Calculated properties

Formula, Symmetry, System, Method, Calculated electronic band gap [eV]
La5P4Sb, C2/m, "(100) surface, 18.6 Å film", DFT (PBEsol), 0.00